Computed values

Q: What does r2SCAN+rVV10 give for a surface O atom (bonded to Si, and to B of the adsorbate; 0.8 Å below the adsorbate-free surface's top heavy atom; one of 2 alike) beside the adsorbed product of the step O-H* + O-BCl2* → (O)2BCl* + HCl (earlier: BCl3 binds at O-H and loses Cl as HCl) on amorphous SiO2 with 4.1 OH per nm² (coverage 0.69 per nm²) (remark: one small patch, and a learned potential made the glass; the surface is metastable, as it has a lower form; the product may have lower forms)?
A: The bond length O-Si is 1.61 Å and the bond length O-B (to the adsorbate) is 1.34 Å.